Within ωB97M-V//r²SCAN+rVV10, RuCp2 adsorbed on α-cristobalite SiO2(101) with 4.9 NH2 per nm² (coverage 0.61 per nm², intact) (remark: not checked against measurements; the surface is metastable, as it has a lower form) is found to have an E_slab+ads − E_slab − E_ads,free of -0.84 eV.
Within r²SCAN+rVV10//rev-vdW-DF2, WCl5 adsorbed on Si-terminated tetragonal WSi2(112) precovered with 4.8 CH3 per nm² (1.24 nm² cell) (remark: the same calculation in rev-vdW-DF2 missed its lab check on clean surfaces; an adsorbed state may be short-lived) is found to have a chemisorption or physisorption energy (negative if bound) of -0.71 eV.
Hacac adsorbed on Al-terminated Ni2Al3(10-11) (Hacac: acetylacetone (enol)) was studied in rev-vdW-DF2 (remark: this method missed its lab check), where its chemisorption or physisorption energy (negative if bound) equals -2.82 eV and its formation energy relative to CH4(g), H2O(g) and H2(g) equals 2.47 eV.
Al(CH3)3 adsorbed on Rh(211) precovered with 5.6 Al per nm² (1.07 nm² cell) was studied in RPBE//rev-vdW-DF2 (remark: the same calculation in rev-vdW-DF2 missed its lab check on clean surfaces; a pose with a barely broken bond is lower; an adsorbed state may be short-lived; it may split as it lands), where its chemisorption or physisorption energy (negative if bound) equals -0.21 eV and its change in adsorbate binding energy from the clean surface (positive = weakened, negative = strengthened) equals 0.56 eV.